{"formula": "TiSn3S6Se2", "sg": "P3m1", "case": "neutral Se vacancy (site 1 of 2), 36-atom cell", "xc": "r²SCAN+D3(BJ)", "remark": "doubtful: the cells may differ in a second way, such as a distortion that only some of them made, so their differences needn't come from the stated change", "calculated width of the largest electronic gap close to EF [eV]": 0.314, "calculated E_LUMO − E_HOMO [eV]": 0.314}
{"formula": "Fe₃Ni₂ (001) surface", "sg": "Pmna", "case": "slab thickness = 11.3 Å", "xc": "PET-OMat-S (machine-learned potential)", "γ_surf [J/m2]": 2.1}
{"formula": "Sc₃AgIn₂", "sg": "P4/mmm", "xc": "r²SCAN+SOC", "cell volume per atom [Å³ per atom]": 22}
{"formula": "SrPb3Ti4O12", "sg": "Amm2", "case": "In substituting for Pb (site 1 of 3), 1 in 6", "xc": "AM05", "total magnetization of the cell [μ_B]": 0.999, "largest local magnetic moment (spin contribution) [μ_B]": 0.397}
{"formula": "La5NiTe2", "sg": "Pbam", "xc": "PBEsol+DMFT", "maximum long-time d-shell magnetic moment in the paramagnetic phase [μ_B]": 0.117, "maximum instantaneous local moment of a d shell [μ_B]": 1.047, "quasiparticle mass enhancement": 1.051}
{"formula": "TiFeCuAl (110) surface", "sg": "F-43m", "case": "slab thickness = 12.4 Å", "xc": "PBEsol", "work function φ [eV]": 4.4}
{"formula": "BaAu2GaSi", "sg": "P4/nmm", "xc": "r²SCAN-L", "density of states N(E) averaged over approximately EF ± 0.2 eV [states/eV per atom]": 0.452}
{"formula": "Li₂BaSiTe₄ (100) surface", "sg": "I-42m", "case": "slab thickness = 15.0 Å", "xc": "HSE06", "calculated bandgap [eV]": 1.8}
{"formula": "Sr3NbTi2O9", "sg": "Cmmm", "xc": "r2SCAN", "cell length a [Å]": 5.592, "b [Å]": 16.79, "cell parameter along the c axis [Å]": 3.966}
{"formula": "TiAuAl", "sg": "F-43m", "case": "Ta substituting for Ti, 1 in 8", "xc": "PET-OMat-S+D3(BJ) (machine-learned potential)", "substitution energy [eV]": 1.2}
{"formula": "MgLa₂Zn₃Al₄", "sg": "P-4m2", "case": "neutral zinc self-interstitial (Znᵢ), 30 atoms per supercell", "xc": "optPBE-vdW", "density of states N(E) averaged over approximately EF ± 0.4 eV [states/eV per atom]": 0.325}
{"formula": "Mg₂Sn₅ (100) surface", "sg": "P4/mbm", "case": "slab thickness = 10.4 Å", "xc": "r2SCAN", "remark": "doubtful", "density of states N(E) averaged over approximately EF ± 0.2 eV [states/eV per atom]": 0.423}
{"formula": "Sc2RhGa8", "sg": "Cmmm", "case": "Hf substituting for Sc, 1 in 6", "xc": "r2SCAN", "substitution energy [eV]": 0.6}
{"formula": "Bi₂STeI₂", "case": "neutral sulfur-on-tellurium antisite defect (S_Te) in a sheet, 36 atoms per supercell", "xc": "HISS", "remark": "doubtful", "valence band maximum below the vacuum level [eV]": 6.9}
{"formula": "YAu₄", "sg": "C2/m", "xc": "r2SCAN", "cell length a [Å]": 9.540, "b [Å]": 4.206, "cell parameter along the c axis [Å]": 6.745, "density ρ [g/cm^3]": 15.21, "avg. NN distance rNN [Å]": 2.980, "lattice parameter β (conventional cell) [°]": 135.0}
{"formula": "SnGe₆Si", "sg": "Cm", "case": "neutral vacancy on the germanium sublattice (V_Ge) (site 6 of 6), 32 atoms per supercell", "xc": "HSE06", "calculated width of the largest electronic gap close to EF [eV]": 0.393, "calculated E_LUMO − E_HOMO [eV]": 0.393}
{"formula": "Pd₃In₇", "sg": "Im-3m", "case": "palladium-site gallium (Ga_Pd), 1 of 12 replaced", "xc": "r2SCAN", "remark": "doubtful", "substitution energy [eV]": 1.8}
{"formula": "Pb₂OPo", "sg": "P4/nmm", "xc": "HSE06", "calculated bandgap [eV]": 0.9}
{"formula": "Ca₃Au₂AgIn₃", "sg": "P-62m", "xc": "PBEsol", "cell volume per atom [Å³ per atom]": 23}
{"formula": "YAsO (100) surface", "sg": "Imm2", "case": "slab thickness = 5.9 Å", "xc": "r2SCAN", "remark": "doubtful: the cell's symmetry or starting geometry may have kept it from a lower structure", "γ_surf [J/m2]": 1.1}
{"formula": "Sn2Ge2S6SeTe", "sg": "Cm", "xc": "PBEsol", "E_form [eV/atom]": -0.3}
{"formula": "Sr₂InNbO₆", "sg": "P2₁/c", "xc": "r²SCAN+D3(BJ)-ATM", "calculated bandgap [eV]": 4.3}
{"formula": "HfVGa", "sg": "P4/nmm", "case": "(100) surface, 9.2 Å film", "xc": "PBEsol", "work function φ [eV]": 4.0}
{"formula": "Ca₂LaInSe₂S₂", "sg": "P2/m", "xc": "r²SCAN0", "calculated bandgap [eV]": 1.1}